{"formula": "the reaction SiCl3I* → SiCl2I* + Cl* on Ni/Si-terminated NiSi(111)", "xc": "r²SCAN+rVV10//rev-vdW-DF2", "remark": "not checked against measurements", "ΔE_rxn (species adsorbed separately) [eV]": -1.77}
{"formula": "Ru(cyclo[C(CHCH3)CHCHCHCH])* dissociation on Al-terminated RuAl(100) (forming Ru* + cyclo[C(CHCH3)CHCHCHCH]*)", "xc": "r²SCAN+rVV10//rev-vdW-DF2", "remark": "this method puts whole depositions too far uphill", "ΔE_rxn (species adsorbed separately) [eV]": 0.78}
{"formula": "bare Ru(0001) slab", "case": "reaction HfCp(NMe2)3 → C11H22HfN3* + H* (by C-H scission; HfCp(NMe2)3 = (cyclopentadienyl)tris(dimethylamido)hafnium) at a full inhibitor layer of pivalic acid (bound by tBuCOOH → C5H9O2* + ½ H2; 3.8 per nm²), less one molecule per cell,, 1.57 nm² periodic slab model", "xc": "rev-vdW-DF2//r²SCAN+rVV10", "remark": "not checked against measurements; the inhibitors move aside, over an unknown barrier", "ΔE, separated reactants → adsorbed products [eV]": -0.34}
{"formula": "dissociation of adsorbed AlCl2 into adsorbed AlCl and Cl on Rh(111)", "xc": "RPBE//rev-vdW-DF2", "remark": "this method puts whole depositions too far uphill", "ΔE_rxn (species adsorbed separately) [eV]": -0.07}
{"formula": "methylated amorphous SiO2 (a model of SiOCH), with 2.8 Si-CH3 and 1.4 OH per nm²", "case": "reaction O-H* + Ru(acac)3 → O-Ru(acac)2* + Hacac (Ru(acac)3 = tris(acetylacetonato)ruthenium) at a full inhibitor layer of (dimethylamino)trimethylsilane (bound by SiMe3(NMe2) + H* → SiC3H9* + C2H7N; 0.7 per nm²), 1.45 nm² cell", "xc": "r²SCAN+rVV10", "remark": "not checked against measurements; one patch of a glass that a learned potential made; the slab may have a lower form", "ΔE, separated reactants → adsorbed products [eV]": 0.61}
{"formula": "the reaction CH3CNCH* + O* → CH2CNCH* + OH* on Ir(111)", "xc": "optB88-vdW//rev-vdW-DF2", "remark": "not checked against measurements", "ΔE_rxn (species adsorbed separately) [eV]": 0.25}
{"formula": "amorphous Al2O3 with 7.2 F per nm²", "case": "reaction MoO2Cl2 → MoO2Cl* + Cl* at a full inhibitor layer of aniline (bound by aniline → aniline*; 0.9 per nm²), 1.11 nm² cell", "xc": "rev-vdW-DF2//r²SCAN+rVV10", "remark": "not checked against measurements; in the adsorbed product the ligand only bridges to the surface; one patch of a glass that a learned potential made; the slab has a lower form", "ΔE, separated reactants → adsorbed products [eV]": -0.38}
{"formula": "reaction Ta((CH3)3CN)(N(CH3)2)3(NH3)* → Ta((CH3)3CN)(N(CH3)2)3(NH2)* + H* on N-terminated ε-TaN(10-11)", "xc": "optB88-vdW//rev-vdW-DF2", "remark": "this method puts whole depositions too far uphill", "ΔE_rxn (species adsorbed separately) [eV]": -1.65}
{"formula": "Si3H8(ads) → SiH3SiH2SiH2(ads) + H(ads) on hexagonal MoSi2(10-11) (Si termination)", "xc": "RPBE//rev-vdW-DF2", "remark": "not checked against measurements; a bond is so stretched that an adsorbate may be little more than its pieces", "ΔE_rxn (species adsorbed separately) [eV]": -0.72}
{"formula": "reaction Ti(N(CH3)2)Cp(NH)* → Ti(HN(CH3)2)CpN* on N/Ti-terminated TiN(100)", "xc": "optB88-vdW//rev-vdW-DF2", "remark": "this method puts whole depositions too far uphill", "ΔE_rxn (species adsorbed separately) [eV]": 1.60}
{"formula": "AlBr2I* → AlBr2* + I* on the Al-terminated Al3Ta(110) surface", "xc": "rev-vdW-DF2", "remark": "this method puts whole depositions too far uphill", "ΔE_rxn (species adsorbed separately) [eV]": 0.30}
{"formula": "Si(100)-(2×1) slab fully F-capped at the dimers, one F per dimer atom", "case": "etch step (*Si)SiF3 → *SiF + SiF2(g) (SiF2 leaving; once the site has reacted with 2 F2), in-plane supercell area: 1.18 nm2", "xc": "r²SCAN+rVV10", "remark": "not checked against measurements", "surface reaction energy before product desorption [eV]": 2.15}
{"formula": "clean TiSi2(001) with the C54 structure", "case": "reaction [C2H6N]* + Ru(tmm)(CO)3 → [C2H6N]Ru(tmm)(CO)2* + CO (Ru(tmm)(CO)3 = tricarbonyl(trimethylenemethane)ruthenium) at a full inhibitor layer of bis(dimethylamino)dimethylsilane (bound by SiMe2(NMe2)2 → SiC4H12N* + C2H6N*; 1.3 per nm²), 1.57 nm² periodic slab model", "xc": "optB88-vdW//r²SCAN+rVV10", "remark": "not checked against measurements; the slab has a lower form", "overall reaction energy, separated reactants to separated products [eV]": 1.90}
{"formula": "the reaction SiH2F* → SiHF* + H* on Mo(111)", "xc": "rev-vdW-DF2", "remark": "not checked against measurements", "ΔE_rxn (species adsorbed separately) [eV]": -0.14}
{"formula": "SiH3Cl(a) → SiH3(a) + Cl(a) on the (110) face of CsCl-prototype RuSi terminated by both Ru and Si", "xc": "rev-vdW-DF2", "remark": "not checked against measurements", "ΔE_rxn (species adsorbed separately) [eV]": 0.34}
{"formula": "surface reaction Mo(NH)(CO)2(ads) → MoN(CO)2(ads) + H(ads) on the Mo/N-terminated (001) plane of β-Mo2N", "xc": "optB88-vdW//rev-vdW-DF2", "remark": "this method puts whole depositions too far uphill", "ΔE_rxn (species adsorbed separately) [eV]": 0.07}
{"formula": "Hf(NH3)Cl2* fragmentation step giving HfCl2* + NH3* on a HfN(100) slab with an Hf/N mixed termination", "xc": "rev-vdW-DF2", "remark": "this method puts whole depositions too far uphill; the program warned about an electronic state", "ΔE_rxn (species adsorbed separately) [eV]": -0.02}
{"formula": "reaction Al(C2H5)3* + Ti(N(CH3)2)2Cl2* → Al(C2H5)3Cl* + Ti(N(CH3)2)2Cl* on Al-terminated γ-TiAl(110)", "xc": "optB88-vdW//rev-vdW-DF2", "remark": "this method puts whole depositions too far uphill", "ΔE_rxn (species adsorbed separately) [eV]": 0.13}
{"formula": "amorphous HfO2 with 6.7 OH per nm²", "case": "reaction O-H* + HfCp2Me2 → O-Hf(C5H5)Me2* + CpH (HfCp2Me2 = bis(cyclopentadienyl)dimethylhafnium), 1.19 nm² cell", "xc": "HSE06-D3(BJ)//r²SCAN+rVV10", "remark": "not checked against measurements; one patch of a glass that a learned potential made", "ΔE, separated reactants → adsorbed products [eV]": -1.20, "overall reaction energy, separated reactants to separated products [eV]": -0.62, "product desorption energy [eV]": 0.58}
{"formula": "decomposition of adsorbed Al(acac)I2 to adsorbed Al(acac)I plus one I adatom on the Al/Co termination of CoAl(110)", "case": "acac: acetylacetonate", "xc": "rev-vdW-DF2", "remark": "this method puts whole depositions too far uphill; an adsorbate has partly split; a pose with a barely broken bond is lower", "ΔE_rxn (species adsorbed separately) [eV]": 0.06}
{"formula": "reaction Al(MeCp)(CH3)* → Al(CH3)* + (MeCp)* on Al/Sc-terminated Al3Sc(111)", "xc": "rev-vdW-DF2", "remark": "this method puts whole depositions too far uphill", "ΔE_rxn (species adsorbed separately) [eV]": -0.87}
{"formula": "(2×1) Si0.5Ge0.5(100) with one hydrogen atom chemisorbed on each atom of the surface dimers", "case": "etch step (*Ge)2(*SiH)GeH + O(g) → (*Ge)2(*SiH)Ge• + OH(g) (O• taking H), lateral cell size: 1.22 nm²", "xc": "RPBE//r²SCAN+rVV10", "remark": "not checked against measurements; a structure isn't fully relaxed; one random arrangement of the alloy; other bonds change too", "ΔE_rxn from isolated reactants to adsorbed products (before desorption) [eV]": -3.67, "desorption energy of the gas-phase product [eV]": 2.06}
{"formula": "the reaction CH3C(CH3)NH* → CH3C(CH3)N* + H* on Co/Si-terminated CoSi(100)", "xc": "rev-vdW-DF2", "remark": "not checked against measurements", "ΔE_rxn (species adsorbed separately) [eV]": 0.15}
{"formula": "hydroxylated monoclinic ZrO2(-111) with 4.5 bridging OH nm⁻²", "case": "reaction Hf(NEtMe)4 → Hf(NEtMe)3* + NEtMe* (with further changes of bonds; Hf(NEtMe)4 = tetrakis(ethylmethylamido)hafnium), 1.33 nm² periodic slab model", "xc": "optB88-vdW//r²SCAN+rVV10", "remark": "not checked against measurements; other bonds change too", "ΔE_rxn (separated reactants → adsorbed products, surface annealed) [eV]": -4.38}